{"formula": "regular Si-Si bond with added H near the interface of SiO2 on Si(001)", "case": "in the amorphous SiO₂, 0.2 Å away from interface 2", "xc": "r²SCAN", "remark": "one site in one model; shallow levels aren't counted; the passivant doesn't stay bonded at the defect; the defect moves or rebonds away from this site", "equilibrium charge state at EF = E_VBM of Si [e]": 1, "stable defect charge at the n-type limit of the Si gap (EF = E_CBM) [e]": -1}
{"formula": "low-cristobalite SiO₂(101) with 4.9 single silanol groups per square nanometre", "case": "reaction O-AlMe(OiPr)* + H → O-AlMe(OCMe2)* + H2 (hydrogen abstraction by a radical; following O-H* + AlMe2(OiPr) → O-AlMe(OiPr)* + CH4; the grafted Al is bonded to one O and one OH of the surface), 1.63 nm² slab cell", "xc": "ωB97M-V//r2SCAN+rVV10", "remark": "not checked against measurements", "forward reaction barrier from the adsorbed state [eV]": 0.04, "apparent activation energy (TS relative to the separated reactants) [eV]": 0.21, "reverse reaction barrier relative to the adsorbed product state [eV]": 0.64, "overall activation energy, largest rise from any state to a later one, with desorption included [eV]": 0.21}